Relaxed structures from a DFT study of the gas-phase ligand exchange Mo((CH3)3CN)2(N(CH3)2)2 + SiH2Cl2 → MoH((CH3)3CN)2(N(CH3)2) + SiHCl2N(CH3)2

They can include metastable forms and fragments. Learned potentials proposed many of the starting structures.

The products' complex (12 C, 2 Cl, 32 H, 1 Mo, 4 N and 1 Si atoms, singlet), relaxed in ωB97X-D3(BJ):
52
pbc="F F F"
Mo 0.136 -0.459 -0.337
C 0.443 2.923 -2.095
H 0.225 3.891 -2.574
H 0.949 2.273 -2.824
H 1.13 3.094 -1.253
C -0.851 2.261 -1.604
C -1.52 3.121 -0.522
H -2.441 2.641 -0.157
H -0.841 3.262 0.332
H -1.786 4.111 -0.927
C -1.814 2.028 -2.777
H -2.732 1.53 -2.427
H -2.096 2.981 -3.253
H -1.34 1.386 -3.535
N -0.511 0.988 -1.015
C 1.696 1.95 1.943
H 1.313 2.513 1.08
H 0.85 1.713 2.606
H 2.403 2.588 2.497
C 2.385 0.665 1.469
C 3.535 0.992 0.508
H 4.303 1.595 1.019
H 4.001 0.066 0.139
H 3.157 1.555 -0.358
C 2.892 -0.153 2.665
H 3.358 -1.088 2.319
H 3.634 0.421 3.242
H 2.058 -0.417 3.334
N 1.428 -0.152 0.75
C -0.95 -2.771 -1.96
H -1.897 -2.218 -1.919
H -0.378 -2.398 -2.824
H -1.196 -3.835 -2.122
N -0.166 -2.598 -0.724
C 1.076 -3.373 -0.877
H 0.865 -4.457 -0.839
H 1.54 -3.135 -1.846
H 1.785 -3.123 -0.082
C -2.888 -0.794 0.29
H -2.98 -1.136 -0.747
H -3.7 -1.238 0.886
H -2.975 0.301 0.295
N -1.576 -1.177 0.866
C -1.477 -0.556 2.211
H -0.569 -0.903 2.714
H -2.352 -0.822 2.82
H -1.426 0.536 2.087
Cl -2.823 -3.377 2.358
Si -1.289 -2.995 0.818
H 1.096 -0.735 -1.717
H -1.976 -4.017 -0.004
Cl 0.293 -3.459 2.068

The reactants' complex (12 C, 2 Cl, 32 H, 1 Mo, 4 N and 1 Si atoms, singlet), relaxed in ωB97X-D3(BJ):
52
pbc="F F F"
Mo -0.287 -0.68 0.105
C -0.76 2.68 -1.298
H -1.144 3.674 -1.578
H -0.16 2.29 -2.134
H -0.103 2.792 -0.424
C -1.914 1.727 -0.971
C -2.7 2.235 0.247
H -3.515 1.54 0.498
H -2.035 2.316 1.121
H -3.134 3.226 0.041
C -2.845 1.571 -2.182
H -3.657 0.863 -1.955
H -3.291 2.54 -2.456
H -2.288 1.189 -3.051
N -1.393 0.418 -0.635
C 2.782 1.756 0.239
H 3.263 1.044 -0.447
H 2.078 2.375 -0.336
H 3.56 2.412 0.66
C 2.057 1.004 1.363
C 3.045 0.107 2.124
H 3.847 0.714 2.573
H 2.528 -0.44 2.928
H 3.499 -0.631 1.445
C 1.362 1.982 2.32
H 0.814 1.431 3.099
H 2.103 2.635 2.807
H 0.645 2.615 1.775
N 1.047 0.143 0.789
C 0.668 -0.823 -2.741
H 1.316 0.015 -2.452
H 1.158 -1.377 -3.562
H -0.29 -0.421 -3.104
N 0.455 -1.714 -1.59
C -0.537 -2.742 -1.952
H -1.501 -2.278 -2.224
H -0.176 -3.33 -2.814
H -0.692 -3.429 -1.109
C -2.795 -1.574 1.474
H -3.178 -1.293 0.485
H -3.149 -2.595 1.707
H -3.227 -0.887 2.227
N -1.34 -1.53 1.494
C -0.801 -1.927 2.786
H 0.288 -1.807 2.808
H -1.033 -2.987 2.995
H -1.239 -1.313 3.596
Cl 1.37 -3.207 0.642
Si 2.252 -2.509 -1.144
H 2.755 -1.124 -1.167
H 2.086 -3.355 -2.351
Cl 4.205 -3.321 -0.671
